Simulation summary

According to HSE06 hybrid DFT, In₃Ir₂Ag [P4/mmm, No. 123] (fixed Cd₃Ir₂Ag cell) has a calculated band gap of 0.00 eV. According to DFT-LDA, ordered Mg₀.₂₅Zn₀.₇₅S₀.₅Se₀.₅ [Amm2, No. 38] has a volume per atom of 20.8 Å^3/atom.